| Compound | Symmetry | Case | Method | Remark | Substitution energy [eV] |
|---|---|---|---|---|---|
| Zn2InAl3O8 | P1 | fluorine atom occupying an oxygen lattice site (F_{O}) (site 1 of 8), 1/16 substitution | SevenNet-0 (machine-learned potential) | - | 0.1 |
| Ge3C5 | P-43m | arsenic atom occupying a germanium lattice site (As_{Ge}), 1/24 substitution | LDA | doubtful: it includes the strain energy of another functional's geometry | 1.9 |
| Ca4In4SbAs3 | R3m | phosphorus atom occupying an antimony lattice site (P_{Sb}), 1/4 substitution | r²SCAN | - | -0.3 |
| NbVN2 | Pmm2 | tantalum atom occupying a vanadium lattice site (Ta_{V}), 1/8 substitution | PBE | - | -0.2 |
| Li6Hf2O7 | C2/c | Y substituting for Hf, 1 in 4 | PW91 | doubtful: it includes the strain energy of another functional's geometry | 3.1 |
| InAlSb2 | R3m | silicon atom occupying an antimony lattice site (Si_{Sb}) (next to 3 Al and 1 In), 1/14 substitution | r²SCAN | doubtful | 1.2 |
| Mg4P2Se | P4/mmm | Bi substituting for Mg (next to 2 P and 2 Se), 1 in 16 | PBEsol | doubtful: it includes the strain energy of another functional's geometry | 0.7 |
| TiO2 | C2221 | H substituting for O (site 3 of 3), 1 in 24 | SevenNet-0 (machine-learned potential) | - | 4.9 |
| Sc2InN3 | P-3m1 | carbon atom occupying a nitrogen lattice site (C_{N}) (next to 3 In and 3 Sc), 1/12 substitution | MACE-MPA-0+D3(BJ) (machine-learned potential) | - | 2.9 |
| fluorite-type PtAl2 | Fm-3m | Sn substituting for Al, 1 in 16 | PET-MAD-S 1.6 (machine-learned potential) | - | 0.9 |
| GeSb2Se2Te2 | - | phosphorus atom occupying a tellurium lattice site (P_{Te}) (site 1 of 2) in a sheet, 1/8 substitution | r2SCAN+rVV10 | - | 0.8 |
| gamma-MoC | P-6m2 | Mn substituting for Mo, 1 in 18 | PBEsol | - | 0.9 |
| Fe6PtNi | Fm-3m | copper atom occupying a nickel lattice site (Cu_{Ni}), 1/4 substitution | PBE | - | 0.2 |
| fluorite-type CoSi2 | - | silver atom occupying a cobalt lattice site (Ag_{Co}), 1/8 substitution | PBE | - | 2.9 |
| Ga5AlP3As3 | Pm | Bi substituting for As (site 2 of 3), 1 in 6 | r2SCAN+SOC | doubtful: it includes the strain energy of another functional's geometry | 1.8 |
| Ti3NbAl2C2 | P3m1 | F substituting for C (next to 3 Nb and 3 Ti), 1 in 8 | r2SCAN+SOC | doubtful: it includes the strain energy of another functional's geometry | -0.3 |
| Zr3Si5C8 | P-4 | phosphorus atom occupying a silicon lattice site (P_{Si}) (site 4 of 4), 1/10 substitution | PBE | doubtful: it includes the strain energy of another functional's geometry | 1.4 |
| TlAg2I3 | Cmcm | tellurium atom occupying an iodine lattice site (Te_{I}) (2-fold site), 1/12 substitution | PW91 | doubtful: it includes the strain energy of another functional's geometry | 1.7 |
| Ta2W2CN3 | Cmm2 | hafnium atom occupying a tungsten lattice site (Hf_{W}), 1/8 substitution | r²SCAN | - | -3.2 |
| AlTaO4 | I41md | Zn substituting for Al, 1 in 6 | PBE | - | 5.7 |
| CoPtSi2 | Pmc2_1 | copper atom occupying a cobalt lattice site (Cu_{Co}), 1/8 substitution | PET-OMat-S (machine-learned potential) | - | 1.3 |
| Hf2MoSiC4 | P3m1 | boron atom occupying a carbon lattice site (B_{C}) (next to 1 Hf and 3 Mo), 1/16 substitution | PBE | doubtful: it includes the strain energy of another functional's geometry | 0.6 |
| Ga4Al3BN4As4 | P3m1 | selenium atom occupying an arsenic lattice site (Se_{As}) (next to 3 Al and 1 Ga), 1/8 substitution | PBEsol | - | -0.8 |
| 3C-AlN | - | magnesium atom occupying an aluminum lattice site (Mg_{Al}), 1/16 substitution | PBE+D3(BJ) | doubtful: it includes the strain energy of another functional's geometry | 3.4 |